First-principles data

At the a calculation of effective masses (r2SCAN on HSE06's structure, without spin-orbit coupling) level, cubic Pb2MgWO6 shows a mean hole mass of 0.53 mₑ, a density-of-states mass of the electrons of 2.64 mₑ, an electron mass in the lightest direction of 1.23 mₑ, an electron mass in the heaviest direction of 1.23 mₑ, an electrons' distance to the next band at their edge of 0.00 eV and a density-of-states mass of the holes of 1.21 mₑ. According to r2SCAN+rVV10, averaged at 300 K, monoclinic Ga4Te7Cl2 (P2/m, #10) has a mean hole mass of 0.66 mₑ. According to r2SCAN, averaged at 300 K, MgMnSeS (Pmm2) has a mean hole mass of 1.58 mₑ. At the r2SCAN+rVV10, averaged at 300 K level, Cr2S2IBr (Pmm2) shows a mean hole mass of 1.27 mₑ. At the r2SCAN+rVV10, averaged at 300 K level, monoclinic LiBiI4 (P2/c, #13) shows a mean hole mass of 1.76 mₑ. At the r2SCAN+rVV10, averaged at 300 K level, cubic Cu4ZrTe4 (P-43m, #215) shows a mean hole mass of 1.21 mₑ. At the r2SCAN+rVV10, averaged at 300 K level, trigonal Ba2MnCd3Sb4 (P3m1, #156) shows a mean hole mass of 0.28 mₑ. At the r2SCAN, averaged at 300 K level, tetragonal ordered Ga0.2Al0.8SbO4 (I41md, #109) shows a mean hole mass of 1.52 mₑ. At the r2SCAN, averaged at 300 K level, tetragonal ZnP4 (P41212, #92) shows a mean hole mass of 1.03 mₑ. At the a calculation of effective masses (r2SCAN on HSE06's structure, without spin-orbit coupling) level, orthorhombic Na2Ca3AuSb3 (Imm2, #44) shows a mean hole mass of 1.23 mₑ, a density-of-states mass of the electrons of 0.71 mₑ, an electron mass in the lightest direction of 0.13 mₑ, an electron mass in the heaviest direction of 0.84 mₑ, an electrons' distance to the next band at their edge of 0.77 eV and a density-of-states mass of the holes of 2.60 mₑ. According to a calculation of effective masses (r2SCAN on HSE06's structure, without spin-orbit coupling), trigonal CdSb2O6 (P-31m, #162) has a mean hole mass of 4.69 mₑ, a density-of-states mass of the electrons of 0.27 mₑ, an electron mass in the lightest direction of 0.26 mₑ, an electron mass in the heaviest direction of 0.31 mₑ, an electrons' distance to the next band at their edge of 4.27 eV and a density-of-states mass of the holes of 13.10 mₑ. According to r2SCAN+rVV10, averaged at 300 K, tetragonal SrCu2O2 (I41/amd, #141) has a mean hole mass of 1.72 mₑ. According to r2SCAN, averaged at 300 K, monoclinic Sb4(AsO4)3(PO4) (P21/m, #11) has a mean hole mass of 1.25 mₑ. According to r2SCAN+rVV10, averaged at 300 K, hexagonal LiSr2AgSb2 (P-6m2, #187) has a mean hole mass of 0.207 mₑ. According to a calculation of effective masses (r2SCAN on HSE06's structure, without spin-orbit coupling), tetragonal LiHfON (P4/mmm, #123) has a mean hole mass of 0.23 mₑ, a density-of-states mass of the electrons of 0.29 mₑ, an electron mass in the lightest direction of 0.07 mₑ, an electron mass in the heaviest direction of 5.55 mₑ, an electrons' distance to the next band at their edge of 4.90 eV and a density-of-states mass of the holes of 0.64 mₑ. According to r2SCAN+rVV10, averaged at 300 K, TlSe-type TlInS2 (I4/mcm, #140) has a mean hole mass of 0.57 mₑ. At the r2SCAN, averaged at 300 K level, ZnTe shows a mean hole mass of 0.50 mₑ. Experimentally, it has a hole mass of 0.6 m_e (zincblende). At the r2SCAN, averaged at 300 K level, monoclinic PbHgBr3 (C2/m, #12) shows a mean hole mass of 2.04 mₑ. According to r2SCAN, averaged at 300 K, monoclinic LiCaFeN2 (C2/m, #12) has a mean hole mass of 2.74 mₑ. According to a calculation of effective masses (r2SCAN on HSE06's structure, without spin-orbit coupling), Lu2O2S (P-3m1) has a mean hole mass of 0.99 mₑ, a density-of-states mass of the electrons of 1.21 mₑ, an electron mass in the lightest direction of 0.61 mₑ, an electron mass in the heaviest direction of 0.76 mₑ, an electrons' distance to the next band at their edge of 2.64 eV and a density-of-states mass of the holes of 2.96 mₑ. At the r2SCAN, averaged at 300 K level, chalcopyrite CuInTe2 shows a mean hole mass of 0.50 mₑ. When it is measured, the hole mass is 0.158 m_e (chalcopyrite, split-off, optical). According to r2SCAN, averaged at 300 K, Ruddlesden-Popper Ba2PbO4 (I4/mmm) has a mean hole mass of 2.04 mₑ. At the r2SCAN, averaged at 300 K level, orthorhombic BiSCl (Pnma, #62) shows a mean hole mass of 1.45 mₑ. According to a calculation of effective masses (r2SCAN on HSE06+D3's structure, without spin-orbit coupling), trigonal HfSe2 (P-3m1, #164) has a mean hole mass of 0.41 mₑ, a density-of-states mass of the electrons of 1.57 mₑ, an electron mass in the lightest direction of 0.37 mₑ, an electron mass in the heaviest direction of 1.40 mₑ, an electrons' distance to the next band at their edge of 3.00 eV and a density-of-states mass of the holes of 0.84 mₑ. According to r2SCAN+rVV10, averaged at 300 K, Cs2NaSbCl6 double perovskite (Fm-3m) has a mean hole mass of 2.48 mₑ. At the r2SCAN+D4, averaged at 300 K level, tetragonal HgBr (I4/mmm, #139) shows a mean hole mass of 0.98 mₑ. According to r2SCAN+rVV10, averaged at 300 K, trigonal LuAgMgCl6 (P312, #149) has a mean hole mass of 2.70 mₑ. According to r2SCAN+rVV10, averaged at 300 K, orthorhombic NaTaO3 (Imma, #74) has a mean hole mass of 1.834 mₑ. At the r2SCAN, averaged at 300 K level, HfZrN2S (P3m1) shows a mean hole mass of 0.49 mₑ. At the r2SCAN, averaged at 300 K level, B1 BaS shows a mean hole mass of 0.91 mₑ. According to r2SCAN, averaged at 300 K, rhombohedral Zn2GaSbO6 (R3, #146) has a mean hole mass of 3.46 mₑ. According to r2SCAN, averaged at 300 K, rhombohedral CdCN2 (R-3m, #166) has a mean hole mass of 0.85 mₑ.